Computed values

According to AM05, Hf₂SnGeO₈ (C222) (remark: doubtful: it includes the strain energy of another functional's geometry) has an E_mix (ref. HfSnO₄ and HfGeO₄, both I4̄m2) of 5.469 meV/atom.